DFT results

PBEsol gives rhombohedral La₂CoCuO₆ (space group R3̄, No. 148) (remark: without LO-TO splitting) a maximum zone-center phonon frequency (no LO-TO splitting) of 604 cm-1.